cubic AlMo3 in No. 223, interstitial Ar atom, in a 1 bar argon atmosphere, barring compound formation / r²SCAN (remark: not checked against measurements) / log₁₀ solubility of Ar (Ar/host atomic ratio) at 100 °C -178.9 / log₁₀ solubility of Ar (Ar/host atomic ratio) at 400 °C -102.3 / log₁₀ solubility of Ar (Ar/host atomic ratio) at 800 °C -66.8